rev-vdW-DF2 gives an ordered monolayer of the phosphonic acid C18H39O3P (R-PO(OH)2 → RPO3* + H2, R = octadecyl) on bare Au(111) (3.92 molecules per nm², 2 per cell) (remark: this kind of calculation missed its lab check; without the herringbone reconstruction) a SAM thickness (uncoated surface's top atom to molecules' top atom, H atoms excluded) of 19.5 Å.

rev-vdW-DF2 gives an ordered monolayer of the phosphonic acid C12H27O3P (R-PO(OH)2 → RPO3* + H2, R = dodecyl) on bare (111)-oriented nickel surface (4.81 × 10¹⁴ molecules/cm², 1 per cell) (remark: this kind of calculation missed its lab check) a SAM thickness (uncoated surface's top atom to molecules' top atom, H atoms excluded) of 15.2 Å.

rev-vdW-DF2 gives an ordered monolayer of the carboxylic acid C12H22O2 (R-COOH → RCOO* + H*, R = undec-10-enyl, H* on a surface anion) on pristine (10-10) face of GaN (2.43 × 10¹⁴ molecules/cm², 2 per cell) (remark: this kind of calculation missed its lab check) a SAM thickness (uncoated surface's top atom to molecules' top atom, H atoms excluded) of 8.4 Å.

rev-vdW-DF2 gives an ordered monolayer of the phosphonic acid C11H26NO3P (R-PO(OH)2 → RPO3H* + ½ H2, R = 11-aminoundecyl) on bare Ag(111) (3.47 molecules per nm², 1 per cell) (remark: this kind of calculation missed its lab check) a SAM thickness (uncoated surface's top atom to molecules' top atom, H atoms excluded) of 12.2 Å.

rev-vdW-DF2 gives an ordered monolayer of the alcohol C4H10O (R-OH → RO* + H*, R = butyl, H* on a surface anion) on clean hexagonal La2O3(0001) (2.99 × 10¹⁴ molecules/cm², 2 per cell) (remark: this kind of calculation missed its lab check; includes a rearrangement of the surface) a SAM thickness (uncoated surface's top atom to molecules' top atom, H atoms excluded) of 3.7 Å.

rev-vdW-DF2 predicts that an ordered monolayer of the carboxylic acid C19H38O2 (R-COOH → RCOO* + ½ H2, R = octadecyl) on bare WC(0001), ending in W (4.55 molecules per nm², 1 per cell) (remark: this kind of calculation missed its lab check; a carboxylate has bent over, and binds through its carbon too) has a SAM thickness (uncoated surface's top atom to molecules' top atom, H atoms excluded) of 20.1 Å.

rev-vdW-DF2 predicts that an ordered monolayer of C6H6O (R-OH → RO* + ½ H2, R = phenyl) on bare Ru(0001) (3.17 molecules per nm², 1 per cell) (remark: this kind of calculation missed its lab check; a ring has leant over, and binds through its carbons) has a SAM thickness (uncoated surface's top atom to molecules' top atom, H atoms excluded) of 3.7 Å.

rev-vdW-DF2 predicts that an ordered monolayer of the sulfonic acid C10H5F17O3S (R-SO3H → RSO3* + H*, R = 1H,1H,2H,2H-perfluorodecyl, H* on a surface anion) on bare MgO(100) (3.79 molecules per nm², 2 per cell) (remark: this kind of calculation missed its lab check) has a SAM thickness (uncoated surface's top atom to molecules' top atom, H atoms excluded) of 15.7 Å.

rev-vdW-DF2 gives an ordered monolayer of the thiol C12H26S (R-SH → RS* + ½ H2, R = dodecyl) on bare Pd(111) (4.36 molecules per nm², 2 per cell) (remark: this kind of calculation missed its lab check; r2SCAN+rVV10's magnetism here may be an artefact) a SAM thickness (uncoated surface's top atom to molecules' top atom, H atoms excluded) of 13.7 Å.

rev-vdW-DF2 predicts that an ordered monolayer of the phosphonic acid C6H7O3P (R-PO(OH)2 → RPO3H* + H*, R = phenyl, H* on a surface anion) on bare tetragonal SrTiO3(001), SrO-ended (3.3 molecules per nm², 1 per cell) (remark: this kind of calculation missed its lab check; protons moved, so the layer isn't quite the equation's product) has a SAM thickness (uncoated surface's top atom to molecules' top atom, H atoms excluded) of 6.9 Å.

rev-vdW-DF2 gives an ordered monolayer of the carboxylic acid C7H5F9O2 (R-COOH → RCOO* + ½ H2, R = 1H,1H,2H,2H-perfluorohexyl) on bare (111)-oriented aluminum surface (3.63 × 10¹⁴ molecules/cm², 1 per cell) (remark: this kind of calculation missed its lab check) a SAM thickness (uncoated surface's top atom to molecules' top atom, H atoms excluded) of 10.1 Å.

rev-vdW-DF2 predicts that an ordered monolayer of the thiol C11H24OS (R-SH → RS* + ½ H2, R = 11-hydroxyundecyl) on pristine (110) face of NiAl (4.33 × 10¹⁴ molecules/cm², 1 per cell) (remark: this kind of calculation missed its lab check) has a SAM thickness (uncoated surface's top atom to molecules' top atom, H atoms excluded) of 12.5 Å.

rev-vdW-DF2 gives an ordered monolayer of the carboxylic acid C12H22O2 (R-COOH → RCOO* + ½ H2, R = undec-10-enyl) on bare (110)-oriented tungsten surface (4.72 × 10¹⁴ molecules/cm², 1 per cell) (remark: this kind of calculation missed its lab check; a carboxylate has bent over, and binds through its carbon too) a SAM thickness (uncoated surface's top atom to molecules' top atom, H atoms excluded) of 13.3 Å.

rev-vdW-DF2 gives an ordered monolayer of the carboxylic acid C13H10O2 (R-COOH → RCOO* + ½ H2, R = biphenyl-4-yl) on bare (111)-oriented rhodium surface (4.6 × 10¹⁴ molecules/cm², 2 per cell) (remark: this kind of calculation missed its lab check) a SAM thickness (uncoated surface's top atom to molecules' top atom, H atoms excluded) of 11.3 Å.

rev-vdW-DF2 gives an ordered monolayer of the thiol C6HF5S (R-SH → RS* + H*, R = pentafluorophenyl, H* on a surface anion) on bare rutile SnO2(110) (2.33 × 10¹⁴ molecules/cm², 1 per cell) (remark: this kind of calculation missed its lab check; sensitive to the slab's thickness) a SAM thickness (uncoated surface's top atom to molecules' top atom, H atoms excluded) of 4.4 Å.

rev-vdW-DF2 gives an ordered monolayer of the amine C10H6F17N (R-NH2 → RNH2*, R = 1H,1H,2H,2H-perfluorodecyl) on pristine (10-10) face of AlN (2.16 × 10¹⁴ molecules/cm², 1 per cell) (remark: this kind of calculation missed its lab check; protons moved, so the layer isn't quite the equation's product) a SAM thickness (uncoated surface's top atom to molecules' top atom, H atoms excluded) of 9.4 Å.